Within PET-OMat-S (machine-learned potential), intermetallic Ag<sub>2</sub>AuGa<sub>4</sub> [C2/m, monoclinic] is found to have a volume per atom of 19.0 A^3/atom. the calcium magnesium selenide CaMg<sub>5</sub>Se<sub>6</sub> [C2/m, monoclinic] was studied in r²SCAN, where its volume per atom equals 21.4 A^3/atom.